Computed values

According to r2SCAN+rVV10 shifted to the HSE06 gap, C8H8Ag2N6O11Zn (space group P-1) has a refractive index at 589 nm for light polarized at 38° to a of 1.70, a refractive index for 589 nm light polarised at an angle of 45° to the b-axis of 1.76 and a n(589 nm) at 47° from c of 1.93.